Computed values

Formula	Space group	Functional	Result
Sr3Ni	Pnma	DFT-r2SCAN	average QTAIM charge of Sr 0.83 e; average QTAIM charge of Ni -2.48 e
La2Te	No. 139	r²SCAN+rVV10	average QTAIM charge of La 0.79 e; average QTAIM charge of Te -1.58 e
URbO3Br	No. 11	DFT-r2SCAN	average QTAIM charge of Rb 0.89 e; average QTAIM charge of U 2.96 e; average QTAIM charge of O -1.05 e; average QTAIM charge of Br -0.69 e
C10H8N14Zn	No. 2	r²SCAN+rVV10	average QTAIM charge of Zn 1.34 e; average QTAIM charge of C 0.30 e; average QTAIM charge of N -0.37 e; average QTAIM charge of H 0.10 e